Computed values

Calculations on a neutral H interstitial defect in Hf3 N5 Ti2 (I4/mmm) (50-atom simulation cell) with HSE06 yield an electronic density of states near the Fermi level (within about 0.4 eV) of 0.322 states/eV per atom.
With MACE-MPA-0 (machine-learned potential), we obtain for C5 Ta3 W2 (Immm) (remark: without LO-TO splitting) a top zone-centre optical mode of 603 cm⁻¹.
With PET-OMat-S (machine-learned potential), we obtain for the (110) facet of Mn1 Mo1 Nb1 Ta1 (P4mm) (film 13.2 angstroms in thickness) a surface energy γ of 2.5 J/m^2.
Calculations on Cd1 Cl6 Ir1 K1 (C2) with PBEsol yield a calculated E_gap of 2.2 eV.
With HSE06, we obtain for Al-site Cd in Ag6 Al1 Mg1 (P4/mmm) (1 out of 4) a ΔE_sub of 0.0 eV.
With HSE06, we obtain for Pd-site Pt (next to 2 Cu, 3 In and 7 Pd) in Cu1 In1 Pd4 (C2/m) (1 out of 24) a ΔE_sub of 0.2 eV.
Calculations on the (101) facet of As1 Ca1 F1 Rh1 (P4/nmm) (film 10.8 angstroms in thickness) with HSE06 yield an electronic density of states near the Fermi level (within about 0.2 eV) of 0.123 states/eV per atom.
With optB88-vdW, we obtain for V5Rh4Pd (P4/mmm) (remark: doubtful: it includes the strain energy of another functional's geometry) a formation energy of -0.3 eV/atom.
With HSE06, we obtain for Cd15 Mg6 Sb1 Te20 (Cm) (remark: doubtful) a calculated max. energy gap near EF of 1.473 eV and a largest single-site spin moment (m_max) of 0.000 μB.
Calculations on W2B (I4/mcm) with r2SCAN yield a length of lattice vector a of 5.559 Å and a cell length c of 4.761 Å. Measurements on it find a = 5.56 Å (tI12).
Calculations on the (11-20) facet of As1 Ba2 Ge1 Pt6 (R-3m) (film 13.4 angstroms in thickness) with r2SCAN yield a mean nearest-neighbor separation of 2.602 Å, a film thickness measured between the outermost atomic centers of 12.41 Å and a minimum distance between any two atoms of 2.428 Å.
With r2SCAN, we obtain for K2 Pd1 S2 (Cmc2₁) a V/N of 25 Å3/atom.
Calculations on Ti5Se4 (I4/m) with GAM yield an electronic density of states near the Fermi level (within about 0.4 eV) of 0.729 states/eV per atom.
With r2SCAN+SOC, we obtain for a neutral Pt self-interstitial in In4 Pt3 (R-3m) (28-atom simulation cell) an electronic density of states near the Fermi level (within about 0.4 eV) of 0.401 states/eV per atom.
With PBEsol, we obtain for the (10-10) surface of Ba3MnSb2O6 (P-3m1) (15.0 Å film) a work function of 3.0 eV.
Calculations on Cd1 Ga1 In1 O4 (Cm) with HSE06 yield a calculated max. energy gap near EF of 2.029 eV and a calculated gap between the highest occupied and lowest unoccupied levels of 2.029 eV.
Calculations on Ti3Rh6SnGe2 (Immm) with r2SCAN yield a mean interatomic distance between germanium and its 12 nearest neighbouring atoms of 2.721 Å.
With TM, we obtain for B-site Ga in AlB2-type magnesium diboride (1 out of 48) (remark: doubtful: it includes the strain energy of another functional's geometry) a ΔE_sub of 2.1 eV.
Calculations on Ge6 Ir7 Mn4 (Im-3m) with r2SCAN (remark: not the ground state) yield a length of lattice vector a of 8.038 Å.
Calculations on Ge1 Nb1 Ni1 (Pnma) with LDA yield an electronic density of states near the Fermi level (within about 0.4 eV) of 0.628 states/eV per atom.
With r2SCAN+D3(BJ), we obtain for a neutral missing B atom in B12 Ba1 Y1 (Fm-3m) (56-atom simulation cell, with respect to the elemental phases) a formation enthalpy of 4.1 eV.
Calculations on the (110) facet of Al1 Co1 Ti1 V1 (F-43m) (film 4.2 angstroms in thickness) with PBEsol+SOC yield a largest single-site spin moment (m_max) of 2.134 μB and a maximum on-site orbital magnetic moment (absolute value) of 0.030 μB.
With ωB97X, we obtain for KMgSbCl6 (P312) a V/N of 29 Å3/atom.
Calculations on a neutral missing O atom (site 4 of 4) in zinc metastannate (Pnc2) (40-atom simulation cell, with respect to the elemental phases) with LDA (remark: doubtful: it includes the strain energy of another functional's geometry) yield a formation enthalpy of 3.6 eV.
With r2SCAN, we obtain for a neutral N self-interstitial in Hf1 Mg3 N6 Ti2 (C2/m) (48-atom simulation cell) a total magnetization of the cell of 1 μB and a largest single-site spin moment (m_max) of 0.250 μB.
With PBEsol+DMFT, we obtain for Al5 Co8 In1 Mn2 (P2/m) a maximum dynamically screened moment of a d shell in the paramagnetic state of 3.360 μB and a largest instantaneous d-shell magnetic moment of 3.557 μB.
With LDA, we obtain for the (010) facet of Al1 Pd1 Pt2 Ti3 Zn2 (Amm2) (film 6.4 angstroms in thickness) an electronic density of states near the Fermi level (within about 0.2 eV) of 1.155 states/eV per atom.
With HSE06, we obtain for a neutral La vacancy (next to 1 La, 12 Rh and 3 Sr) in SrLa3Rh8 (R3m) (36-atom cell) an electronic density of states near the Fermi level (within about 0.4 eV) of 0.535 states/eV per atom.
With r2SCAN+D3(BJ)-ATM, we obtain for the (11-20) surface of BaAu6Ge (R-3m) (10.2 Å film) a surface energy γ of 1.0 J/m^2.
With r2SCAN, we obtain for Te-site Bi in H1 Na3 Te1 (Pm-3m) (1 out of 8) a length of lattice vector a of 4.738 Å, an avg. dopant–NN distance (12 neighbors) of 3.384 Å and a relative variation of the volume per atom of 1.003 %.
Calculations on Y-site La in Au1 O1 Y1 (P4/nmm) (1 out of 8) with r2SCAN+SOC yield a ΔE_sub of 0.3 eV.
With HSE06, we obtain for the (001) facet of Ca1 Ni4 Si6 (I-42m) (film 8.4 angstroms in thickness) (remark: doubtful) an electronic density of states near the Fermi level (within about 0.2 eV) of 0.242 states/eV per atom.